DFT results

Within r²SCAN+rVV10, ZnPO3I (P2_1) is found to have a V/N of 20.1 Å³ per atom.
ZrSrN2 (P6_3mc) (no spin) was studied in r²SCAN+rVV10, where its V/N equals 14.6 Å³ per atom.